DFT results

Calculations on GdSiI (P-3m1) with r²SCAN+rVV10 yield a site magnetic moment (max.) of 7.07 Bohr magnetons, a magnetization of 0.00 T, a spin polarization ratio at the Fermi energy (absolute value) of 0.0 % and a magnetic energy difference ΔE = E_other − EFM (lowest-energy other order) of -18 meV per magnetic atom.

With r²SCAN+U, we obtain for BaSr3Co4O12 (P-1) a mass loss as O2 in the first decomposition step of 1.9 %.

With r²SCAN+U, we obtain for barium dichloride (Fm-3m) a heat of formation of -2.5 eV per atom. In experiments on BaCl2 (α, PbCl2 type, Pnma), the formation enthalpy is -859.4 kJ/mol, or -2.969 eV/atom (298 K).

Calculations on Mg2Rh10H3 (P-3m1) (element: H) with DFT-r2SCAN yield an E_hull after complete H extraction of 12 meV atom⁻¹.

With r²SCAN+rVV10, we obtain for PdSCl (C2/m) an average volume per atom of 21 Å³/atom.

With DFT-PBE, we obtain for HoRh (Pm-3m) a shear modulus μ of 37 GPa and a Young modulus of 100 GPa.

With DFT-HSE06, we obtain for CsMo3Te3 (P63/m) a theoretical VBM–CBM gap of 0.0 eV.

Calculations on LaNiO3 (R-3c) with r²SCAN+U+rVV10 yield a net magnetization of 0.2 Bohr magnetons per atom.

With DFT-r2SCAN, we obtain for ScMoC2 (P-6m2) a net magnetization of 0.0 Bohr magnetons per atom.

With DFT-r2SCAN, we obtain for BaCuGa3N4 (Cm) a heat of formation of -0.4 eV per atom.

With r²SCAN+rVV10, we obtain for Mg2Al2Se5 (P21) a heat of formation of -1.2 eV per atom.

Calculations on MgGaSe2Br (P3m1) with G0W0 from r²SCAN yield a theoretical difference between the direct and fundamental G0W0 band gaps without excitonic effects of 0.00 eV.

Calculations on EuZnSiS4 (Ama2) with DFT-PBE yield an average volume per atom of 23 Å³/atom.

With r²SCAN+rVV10, we obtain for NaNi2TeO6 (Ama2) a site magnetic moment (max.) of 1.62 Bohr magnetons, a magnetization of 0.00 T and a magnetic energy difference ΔE = E_other − EFM (lowest-energy other order) of -4 meV per magnetic atom.

Calculations on sodium sulfhydrate (P21/m) (gap: HSE06, wavelength: 589, thickness: 500) with an independent-particle absorption spectrum (r²SCAN+rVV10, shifted to HSE06's gap) yield a theoretical energy of the absorption threshold above the fundamental gap of 0.04 eV, a spread of the absorption onset energy E_onset between polarisations of 0.97 eV, an α at λ = 589 nm of 0.00 per μm, a maximum theoretical power conversion efficiency (PCE) of a solar absorber layer 500 nm thick of 0.0 %, a real part of the complex refractive index at 589 nm of 1.87 and a birefringence at 589 nm of 0.017.

With DFT-HSE06, we obtain for Ba2MnS3 (C2221) a theoretical VBM–CBM gap of 3.0 eV.

Calculations on NbBeB (P-6m2) with DFT-PBE yield an average volume per atom of 10 Å³/atom.

With r²SCAN+rVV10, we obtain for Tl3SbTeSe2 (P21) a heat of formation of -0.4 eV per atom.

Calculations on GdAg3 (Pm-3m) with DFT-r2SCAN yield a ρ of 9.38 g/cc, a cohesion energy of 3.17 eV per atom and a density of states at the Fermi level of 0.57 per eV per atom.

Calculations on C5H3O2N2Cl (P1) with r²SCAN+D4 yield a heat of formation of -0.1 eV per atom.

With DFT-r2SCAN, we obtain for TlYb2AsTe4 (Cmm2) a net magnetization of 0.0 Bohr magnetons per atom.

With DFT-HSE06, we obtain for antimony selenide iodide (Pnma) a theoretical Eg (direct) of 2.07 eV.

With DFT-r2SCAN, we obtain for V6ReHg (Pm-3) a heat of formation of 0.0 eV per atom.

Calculations on trirutile-type lithium hexafluorogermanate with DFT-HSE06 yield a net magnetization of 0.0 Bohr magnetons per atom.